We ran HSE06-D3(BJ)//r2SCAN+rVV10 on bis(2,4-dimethylpentadienyl)ruthenium adsorbed on a full inhibitor layer of bis(dimethylamino)dimethylsilane (bound by SiMe2(NMe2)2 + H* → SiC4H12N* + C2H7N; 2.1 per nm²), less one molecule per cell, on a-SiO2 slab with 4.1 surface OH per nm² (in-plane cell area 1.45 nm²) (remark: not checked against measurements; one patch of a glass that a learned potential made; the reference layer relaxed to a lower form; the slab has a lower form) and found that its ΔE_ads for the molecularly adsorbed state (negative = stable) is -0.86 eV.